DFT results

- Cd2MgS2Se (space group Imm2): PBEsol cell volume per atom 25.1 Å³/atom
- AgGaSeTe (space group Cc): WC (remark: doubtful: the gap is so narrow that the bands may be inverted) me* 0.04 mₑ
- AgLa2Y (space group P4mm): rMS-RPBEl electronic density of states near the Fermi level (within about 0.2 eV) 1.367 states/eV per atom, average Fermi velocity 2.771 10⁵ m/s
- FrTl2NbS4 (space group I-42m), +1.6% uniaxial strain along [110], other dimensions held: HSE06 theoretical smallest direct gap 3.396 eV
- Sr3Ti2ZrO9 (space group P-3m1): r2SCAN+rVV10 cell volume per atom 12.6 Å³/atom
- Pd3In (space group R-3m): r²SCAN electronic density of states near the Fermi level (within about 0.4 eV) 0.733 states/eV per atom, frequency of the highest optical mode at Γ in the computed cell 195.9 cm-1
- PbSnSeTe (space group Amm2), +2% biaxial strain in the (010) plane, other dimensions held: rev-vdW-DF2 strain energy 4.632 meV per atom, ⟨σ∥⟩ (tension positive) 1.268 GPa
- CrB-type YGe, -1.2% uniaxial strain along [100]: r²SCAN first-shell Ge bond distance (max.) 3.199 Å, avg. transverse strain εT 0.380 %
- TaZr2 (space group Cmmm): r²SCAN E_form 0.21 eV atom⁻¹
- MgGa2Se4 (magnesium gallium selenide) (space group P-42m): r²SCAN wavenumber of the lowest-lying optical phonon at the Brillouin zone centre (negative if imaginary) 81.45 cm-1, lattice thermal conductivity at 300 K, averaged over x, y and z 10.61 W m⁻¹ K⁻¹, κph(300 K) perpendicular to the c axis 12.74 W m⁻¹ K⁻¹, c-axis component of the lattice thermal conductivity tensor at 300 K 6.366 W m⁻¹ K⁻¹, mean phonon thermal conductivity κph at 300 K, excluding phonon-isotope scattering 11.06 W m⁻¹ K⁻¹
- IrAgCuAl (space group F-43m): SOGGA11 incompressibility 166 GPa
- Ga2SiTe (space group I-42d), -2% uniaxial strain along [001]: HSE06 theoretical smallest direct gap 1.492 eV
- AlB3As4 (space group R3m), at 10 GPa: r²SCAN electronic density of states near the Fermi level (within about 0.2 eV) 0.050 states/eV per atom
- WSe3 (tungsten triselenide) (space group Pm-3m), +2.4% biaxial strain in the (001) plane, other dimensions held: r2SCAN+SOC (remark: doubtful) strain energy 19.07 meV per atom
- Rb2BaThSe4 (space group P2/m): HSE06 theoretical energy gap 2.77 eV
- KLiSnS2 (space group C2/m), at 1 GPa: PBEsol theoretical energy gap 1.53 eV
- Hf2CB (space group I41/amd): LAK E_form -0.73 eV atom⁻¹
- SnGeSSe (space group R3m), at 0.5 GPa: PBEsol (remark: doubtful: the k-points may have missed a band edge, or a crossing of bands) theoretical energy gap 0.34 eV
- Ti4TaCo5 (space group P4/mmm): MS-B86bl (remark: doubtful: it includes the strain energy of another functional's geometry) E_form -0.40 eV atom⁻¹
- InAu2Sb (space group R-3m): PET-OMat-S (machine-learned potential) (remark: doubtful: it relaxed to a cell whose proportions differ from the given one's by over 8%) wavenumber of the lowest-lying optical phonon at the Brillouin zone centre (negative if imaginary) 72.16 cm-1
- B2 PdIn, +1% biaxial strain in the (111) plane: HSE06 cell volume per atom 17.7 Å³/atom
- AgGa2Ge (space group P4/mmm), on the lattice of MgGa2Ge: PBEsol (ρλ)_c 7.568 10⁻¹⁶ Ω m²
- Ba10InGa (space group I4/mmm): MACE-MPA-0 (machine-learned potential) Voigt–Reuss–Hill shear modulus 7.16 GPa, Young's modulus (Voigt–Reuss–Hill average) 18.16 GPa, frequency of the highest optical mode at Γ in the computed cell 95.09 cm-1, E_mix (ref. Ba5Ga and Ba5In, both P4/mmm) 3.711 meV per atom, Poisson's ratio (Hill) 0.269, longitudinal acoustic velocity (polycrystalline average) 2.379 km/s
- CdHg4SeTe4 (space group R3m), +4.5% biaxial strain in the (11-20) plane: HSE06 cell volume per atom 36.1 Å³/atom